When ZrMgO₃ (space group P4mm, #99) is calculated with GLLB-SC, the calculated direct band gap is 6.328 eV.